First-principles data

* Zr$_{2}$TiSe$_{6}$, 2D slab: PBE a-axis lattice constant 6.451 Å, height difference Δz between the highest and lowest atoms 3.131 Å